Computed values

formula	system	functional	remark	ε⊥(0) relative to c at fixed strain	κ33 (static, fixed strain)
wurtzite AlN with 12.5% Sr and 12.5% Hf on the cation sublattice	cell and ions relaxed to zero stress, single Al₃₆Sr₆Hf₆N₄₈ SQS cell	LDA	-	10.36	12.13
wurtzite GaN with 12.5% Zn and 12.5% Ge on the cation sublattice	cell and ions relaxed to zero stress, single Ga₃₆Zn₆Ge₆N₄₈ SQS cell	LDA	not checked against measurements	10.31	11.39
wurtzite GaN with 12.5% Ca and 12.5% Ge on the cation sublattice	cell and ions relaxed to zero stress, single Ga₃₆Ca₆Ge₆N₄₈ SQS cell	LDA	not checked against measurements	10.67	11.46
wurtzite-type GaN with neodymium substituted on 33.3% of the cation sites	cell and ions relaxed to zero stress, single Ga₃₂Nd₁₆N₄₈ SQS cell	r2SCAN+rVV10	not checked against measurements	13.71	16.50
wurtzite AlN with 8.33% In and 8.33% Gd on the cation sublattice	cell and ions relaxed to zero stress, single Al₄₀In₄Gd₄N₄₈ SQS cell	PBEsol	-	9.45	11.19
wurtzite ZnO with 25% Na and 25% B on the cation sublattice	cell and ions relaxed to zero stress, single Zn₂₄Na₁₂B₁₂O₄₈ SQS cell	r2SCAN+rVV10	not checked against measurements	9.44	8.28
wurtzite GaN with 16.7% Mg and 16.7% Ti on the cation sublattice	(0001) film, +2% biaxial strain, one Ga₃₂Mg₈Ti₈N₄₈ SQS	LDA	not checked against measurements	11.71	13.86
wurtzite-type Zn₀.₆₇Mg₀.₃₃O with beryllium substituted on 4.17% of the cation sites	cell and ions relaxed to zero stress, single Zn₃₀Mg₁₆Be₂O₄₈ SQS cell	PBEsol	not checked against measurements	7.99	8.98